First-principles data

We ran ωB97X-D3(BJ) on the transition state of the gas-phase oxidative addition CoCp(CO) + CH3OH → CoH(CH3O)Cp(CO) (singlet path) and found that its r_O–H (breaking bond) is 1.47 Å, its Mayer bond index of the breaking O···H bond is 0.23, its Co···O separation in the nascent bond is 1.90 Å, its Mayer bond order between the bond-forming Co and O atoms is 0.66, its Co···H separation in the nascent bond is 1.46 Å and its Mayer bond order between the bond-forming Co and H atoms is 0.65.
We ran ωB97X-D3(BJ) on the gas-phase oxidative addition WCp2 + CH3OH → WH(CH3O)Cp2 and found that its product O-H distance for the bond that was broken is 2.48 Å, its product Mayer bond order for the broken oxygen–hydrogen bond is 0.00, its interatomic distance R(W-O) of the newly created bond in the product is 2.03 Å, its product Mayer bond order for the newly created W–O bond is 0.84, its interatomic distance R(W-H) of the newly created bond in the product is 1.69 Å and its product Mayer bond order for the newly created W–H bond is 0.90.
We ran ωB97X-D3(BJ) on gaseous HOI⁺ (doublet, cation of: hypoiodous acid) and found that its O–H separation is 0.978 Å, its O–I separation is 1.876 Å and its θ_H-O-I is 112 degrees.
When the transition state of the gas-phase oxidative addition IrCp(CO) + H2O → IrHCp(OH)(CO) (singlet path) is calculated with ωB97X-D3(BJ), the r_O–H (breaking bond) is 1.32 Å, the Mayer bond index of the breaking O···H bond is 0.37, the Ir···O separation in the nascent bond is 2.13 Å, the Mayer bond order between the bond-forming Ir and O atoms is 0.50, the Ir···H separation in the nascent bond is 1.66 Å and the Mayer bond order between the bond-forming Ir and H atoms is 0.59.
When the reactant-complex minimum on the gas-phase potential energy surface for the oxidative addition CuCl + H2O → CuH(OH)Cl (singlet) is calculated with ωB97X-D3(BJ), the O-H internuclear distance for the bond broken in going from reactants to products is 0.97 Å, the O-H MBO (bond broken on reaction) is 0.96, the r_Cu–O (bond formed during the reaction) is 1.97 Å, the MBO(Cu–O) for the bond formed during the reaction is 0.37, the r_Cu–H (bond formed during the reaction) is 2.53 Å and the MBO(Cu–H) for the bond formed during the reaction is 0.00.
We ran ωB97X-D3(BJ) on the gas-phase oxidative addition MoCp(CO)(NO) + CH3OH → MoH(CH3O)Cp(CO)(NO) and found that its length of the reacting O–H bond in the second reactant is 0.96 Å, its MBO of the reacting O–H bond in reactant 2 is 0.98 and its q(O) (Hirshfeld, second reactant) is -0.26 e.
When gaseous Hacac (Hacac: acetylacetone (enol)) is calculated with PBE0-D3(BJ), the d_O-H is 1.01 Å.
We ran ωB97X-D3(BJ) on the transition state of the gas-phase oxidative addition Ru(PhEt) + CH3OH → RuH(CH3O)(PhEt) (triplet path; PhEt: ethylbenzene) and found that its r_O–H (breaking bond) is 1.40 Å, its Mayer bond index of the breaking O···H bond is 0.36, its Ru···O separation in the nascent bond is 2.06 Å, its Mayer bond order between the bond-forming Ru and O atoms is 0.48, its Ru···H separation in the nascent bond is 1.65 Å and its Mayer bond order between the bond-forming Ru and H atoms is 0.60.